NaZn2 (Fd-3m, cubic), under 2.5 GPa by DFT (PBE) -> volume 18 Å³ per atom
silver(I,III) oxide (P4_2/mmc, tetragonal), +0.75% (001) biaxial strain by PET-OMat-S (machine-learned potential) -> energy relative to the unstrained cell 0.418 meV/atom, mean in-plane stress, positive in tension 0.588 GPa